We ran HSE06@PBE on CaCN2 (R-3m) and found that its computed smallest direct gap is 5.608 eV.